First-principles data

r²SCAN+rVV10 with HSE06 band edges run on CuGa3As2Te2 (P-4m2), carbon on the arsenic site finished: transition level above valence band (0/-1) = 0.04 eV, transition level below conduction band (0/-1) = 0.90 eV
HSE06 run on Zr2ON2 (P1), silicon on the nitrogen site, on the 1a site, fractional coordinates 0.49, 0.8, 0.52 (remark: further charges may be stable) finished: transition level above valence band (+3/+1) = 1.93 eV, transition level below conduction band (+3/+1) = 0.72 eV, transition level above valence band (+1/0) = 2.63 eV, transition level below conduction band (+1/0) = 0.02 eV
r2SCAN run on ZrNi4Zn (F-43m), (110) slab, terminated by a half-occupied layer of Ni over ZrNi2Zn finished: work function = 4.24 eV
r²SCAN with HSE06 band edges run on SrZn2As2 (P-3m1), Fe on Zn's site, in the growth that favours it most finished: formation energy with Fermi level in mid gap = 0.48 eV
r²SCAN with HSE06 band edges run on rutile SnO2 (P42/mnm), Zn on Sn's site finished: unpaired electrons (charge +1) = 1, unpaired electrons (charge 0) = 0.00, unpaired electrons (charge -1) = 1, unpaired electrons (charge -2) = 0.00
r2SCAN run on 4H-SiC (P63mc), Ga on Si's site next to S on C's site finished: binding energy (positive if they attract) (Ga_Si(-1) + S_C(+2) → Ga_Si–S_C(+1)) = 1.35 eV, binding energy (positive if they attract) (Ga_Si(-1) + S_C(+1) → Ga_Si–S_C(0)) = 0.97 eV
r2SCAN run on perovskite cesium cadmium fluoride, (210) slab, terminated by a half-occupied layer of CsF over CdF2, from the bulk band edges finished: electron affinity = 2.41 eV
r²SCAN+rVV10 with HSE06 band edges run on ordered Mg0.25Hg0.5Cd0.25Te (I-42m), aluminum on the magnesium site, growth conditions most conducive to defect formation finished: formation energy with Fermi level at valence band top (charge +1) = -0.67 eV, formation energy with Fermi level at valence band top (charge 0) = 0.44 eV
r²SCAN with HSE06 band edges run on La4Bi2O9 (P1), fluorine on the oxygen site, lattice site 1a (0.17 0.6 0.58), growth environment most favourable for its incorporation finished: formation energy with Fermi level at valence band top (charge +1) = -1.86 eV, formation energy with Fermi level at valence band top (charge -1) = 3.00 eV
r²SCAN with HSE06 band edges run on Ba2LaTaO6 (C2/m), yttrium on the barium site (remark: further charges may be stable) finished: zero phonon line (hole capture at charge 0) = 4.65 eV, relaxation energy (hole capture at charge 0) = 0.95 eV, mean phonon energy (hole capture at charge 0) = 72 meV, lower bound on the Huang Rhys factor (hole capture at charge 0) = 13.2, classical barrier to nonradiative capture (hole capture at charge 0) = 3.62 eV, emission peak if radiative (hole capture at charge 0) = 3.70 eV
r²SCAN with HSE06 band edges run on Bi2WO6 (Pca21), Bi vacancy, site 4a at 0.02 0.08 0 finished: transition level above valence band (+2/+1) = 0.87 eV, transition level below conduction band (+2/+1) = 2.48 eV, transition level above valence band (+1/-3) = 1.26 eV, transition level below conduction band (+1/-3) = 2.10 eV
r2SCAN run on FeRh2S4 (Fd-3m), (111) surface, ending in Fe over 3 S, from the bulk band edges finished: electron affinity = 5.84 eV
DD-RSH-CAM run on ordered Hf0.75Zr0.25O2 (I-42m), hafnium self-interstitial (remark: further charges may be stable) finished: transition level above valence band (+4/+2) = 4.73 eV, transition level below conduction band (+4/+2) = 2.49 eV, transition level above valence band (+2/+1) = 5.37 eV, transition level below conduction band (+2/+1) = 1.84 eV, transition level above valence band (+1/0) = 5.42 eV, transition level below conduction band (+1/0) = 1.80 eV
HSE06 run on Sr2Ca(PO4)2 (R-3m), (0001) surface, ending in Sr over 3 O, from the bulk band edges finished: electron affinity = -2.35 eV
HSE06 run on BiSbTe3 (R3m), hydrogen in an interstitial position finished: transition level above valence band (+1/0) = 0.64 eV, transition level below conduction band (+1/0) = 0.00 eV
r2SCAN run on Sc(Ru1−xMnx)2 (x = 0.75) (P63/mmc), disordered solid solution finished: mean nearest neighbour distances (Ru–Ru) = 2.66 Å, mean nearest neighbour distances (Ru–Mn) = 2.59 Å, mean nearest neighbour distances (Mn–Mn) = 2.61 Å